First-principles data

PBE+D3(BJ) run on MoSeTe (space group P-6m2) (remark: doubtful) finished: electron effective mass = 0.71 electron masses
PET-MAD-S 1.6+D3(BJ) (machine-learned potential) run on Cs1 F6 Mg2 Rb1 (space group P-6m2, no. 187) (remark: without LO-TO splitting) finished: highest zone-center phonon = 608 cm⁻¹